DFT results

| compound | space group | case | theory | remark | average electron effective mass [m0] |
|---|---|---|---|---|---|
| ZrS2 (zirconium sulfide) | P21/c, No. 14 | +1.5% strain along the [001] axis, no transverse cell relaxation | GFN1-xTB (tight binding) | doubtful | 3.48 |
| ZnSn3O4 (zinc tin oxide) | Pmm2, No. 25 | - | PBEsol | - | 0.48 |